{"compound": "MoSi2", "space_group": "I4/mmm", "system": "P_{i} center, competing low-energy geometry with off-lattice host Si, P coordination: 4 Si + 3 Mo, d(P–nearest ideal Si site) = 0.73 Å", "method": "r²SCAN+rVV10 on rescaled r²SCAN geometries", "remark": "not checked against measurements", "energy above the r2SCAN ground-state configuration (P coordinated by 4 Si and 4 Mo, ZPE not included) [eV]": 0.04}